Simulation summary

compound & space group & functional & ΔE$_{mix}$ vs. Ia$\bar{3}$ Si and Ia$\bar{3}$ C [meV atom⁻¹] \\
\hline
orthorhombic silicon carbide & Iba2 & MEAM (force field) & -115.6 \\
monoclinic SiC$_3$ & Cc & GFN1-xTB (tight binding) & 223.4 \\